Task: estimate the r²SCAN result for ScPdAu₃ (No. 8).
Answer: intrinsic resistivity at 300 K 13.2 μΩ-cm

Q: What does PBEsol give for TiSiS (No. 129)?
A: The intrinsic resistivity at 300 K is 26.1 μΩ-cm.

Q: What does r²SCAN give for LiOs₂Be₇Si₂ (No. 160)?
A: The intrinsic resistivity at 300 K is 51.4 μΩ-cm.

Task: estimate the r²SCAN result for LiNi2Al (Fm-3m).
Answer: intrinsic resistivity at 300 K 6.4 μΩ-cm